First-principles data

We ran r2SCAN+D4 on Cu_{Ag} in lunar caustic [R-3c, rhombohedral] (1-in-6 replacement) (remark: doubtful: it includes the strain energy of another functional's geometry) and found that its substitution energy is 0.08 eV.
When nickel(II) metaborate [C2/c, monoclinic] is calculated with optB88-vdW (remark: not the ground state; doubtful), the calculated widest gap near the Fermi level is 3.247 eV.